Computed values

When Zr5Ni4P4 (I4/m, no. 87) is calculated with r2SCAN (remark: metallic, and in good metals electrons carry most of the heat), the bulk over shear modulus is 1.78, the longitudinal sound speed is 6.61 km/s, the transverse sound speed is 3.75 km/s, the mean sound speed is 4.16 km/s, the Debye temperature is 505 K and the minimum lattice thermal conductivity is 1.3 W/(m K).
When ScHf3Zr3N8 (R-3m) is calculated with r2SCAN (remark: metallic, and in good metals electrons carry most of the heat), the bulk over shear modulus is 1.39, the longitudinal sound speed is 7.43 km/s, the transverse sound speed is 4.51 km/s, the mean sound speed is 4.98 km/s, the Debye temperature is 643 K and the minimum lattice thermal conductivity is 1.7 W/(m K).
When La4AuSn8 (Pmm2, no. 25) is calculated with r2SCAN (remark: metallic, and in good metals electrons carry most of the heat), the bulk over shear modulus is 1.78, the longitudinal sound speed is 3.69 km/s, the transverse sound speed is 2.09 km/s, the mean sound speed is 2.32 km/s, the Debye temperature is 225 K and the minimum lattice thermal conductivity is 0.46 W/(m K).
When K2TiTeS2 (Cmcm, no. 63) is calculated with r2SCAN+rVV10, the bulk over shear modulus is 1.79, the longitudinal sound speed is 3.87 km/s, the transverse sound speed is 2.19 km/s, the mean sound speed is 2.44 km/s, the Debye temperature is 238 K and the minimum lattice thermal conductivity is 0.50 W/(m K).
We ran r2SCAN on Y4Co7Si6 (Im-3m) (remark: metallic, and in good metals electrons carry most of the heat) and found that its bulk over shear modulus is 1.39, its longitudinal sound speed is 6.27 km/s, its transverse sound speed is 3.80 km/s, its mean sound speed is 4.20 km/s, its Debye temperature is 506 K and its minimum lattice thermal conductivity is 1.3 W/(m K).
When LaCo2SiC (Cmcm, no. 63) is calculated with r2SCAN (remark: metallic, and in good metals electrons carry most of the heat), the bulk over shear modulus is 1.66, the longitudinal sound speed is 6.01 km/s, the transverse sound speed is 3.47 km/s, the mean sound speed is 3.86 km/s, the Debye temperature is 474 K and the minimum lattice thermal conductivity is 1.2 W/(m K).
When Sc6CoRu (I4/mmm, no. 139) is calculated with r2SCAN (remark: metallic, and in good metals electrons carry most of the heat), the bulk over shear modulus is 1.91, the longitudinal sound speed is 5.40 km/s, the transverse sound speed is 3.00 km/s, the mean sound speed is 3.34 km/s, the Debye temperature is 362 K and the minimum lattice thermal conductivity is 0.84 W/(m K).
When Cs3Hg2Cl2F5 (I4/mmm, no. 139) is calculated with r2SCAN+rVV10, the bulk over shear modulus is 3.35, the longitudinal sound speed is 2.85 km/s, the transverse sound speed is 1.32 km/s, the mean sound speed is 1.48 km/s, the Debye temperature is 155 K and the minimum lattice thermal conductivity is 0.38 W/(m K).
When MgIr4Ga3 (P4/mmm, no. 123) is calculated with r2SCAN (remark: metallic, and in good metals electrons carry most of the heat), the bulk over shear modulus is 2.07, the longitudinal sound speed is 5.00 km/s, the transverse sound speed is 2.71 km/s, the mean sound speed is 3.03 km/s, the Debye temperature is 375 K and the minimum lattice thermal conductivity is 1.0 W/(m K).
We ran r2SCAN+rVV10 on C10H7F2N3O (P-1, no. 2) and found that its bulk over shear modulus is 2.90, its longitudinal sound speed is 3.57 km/s, its transverse sound speed is 1.74 km/s, its mean sound speed is 1.95 km/s, its Debye temperature is 272 K and its minimum lattice thermal conductivity is 0.86 W/(m K).
When Ba2RhTaO6 (Fm-3m, no. 225) is calculated with r2SCAN, the bulk over shear modulus is 1.73, the longitudinal sound speed is 6.21 km/s, the transverse sound speed is 3.55 km/s, the mean sound speed is 3.94 km/s, the Debye temperature is 495 K and the minimum lattice thermal conductivity is 1.3 W/(m K).
We ran r2SCAN+rVV10 on C15H7FO2 (P-1, no. 2) and found that its bulk over shear modulus is 2.56, its longitudinal sound speed is 3.60 km/s, its transverse sound speed is 1.83 km/s, its mean sound speed is 2.05 km/s, its Debye temperature is 283 K and its minimum lattice thermal conductivity is 0.87 W/(m K).